InGa2AsSb2 [P3m1], Zn substituting for Ga (site 2 of 4), 1 in 12 by r²SCAN => calculated gap between the highest occupied and lowest unoccupied levels 0.000 eV
SrCuCrS3 [#11], neutral Cu self-interstitial, cell size N_atoms = 24 by LC-ωPBE => calculated gap between the highest occupied and lowest unoccupied levels 3.685 eV, total spin moment per cell 13 Bohr magnetons, largest atomic spin magnetic moment 3.317 Bohr magnetons
In2PAs [#146], Sb atom occupying an As lattice site (site 1 of 2), on 1 of 8 sublattice sites by HSE06 => calculated gap between the highest occupied and lowest unoccupied levels 0.089 eV
ZnGaBi [#216] by r²SCAN => calculated gap between the highest occupied and lowest unoccupied levels 0.000 eV
In8PAs6Sb [#42], Al atom occupying an In lattice site (next to 2 As, 1 P and 1 Sb), on 1 of 16 sublattice sites by GGA-PBEsol => calculated gap between the highest occupied and lowest unoccupied levels 0.000 eV
GaAl6N3P4 [#160], neutral Ga-on-Al antisite (site 5 of 6), cell size N_atoms = 42 by HSE06 => calculated gap between the highest occupied and lowest unoccupied levels 0.118 eV
In3GaAs3Sb [#1], neutral In-on-Sb antisite, cell size N_atoms = 32 by LDA => calculated gap between the highest occupied and lowest unoccupied levels 0.000 eV
Sr4SSe3 [#13], Sb atom occupying a Se lattice site (site 3 of 3), on 1 of 12 sublattice sites by evGW0@r²SCAN => calculated gap between the highest occupied and lowest unoccupied levels 1.313 eV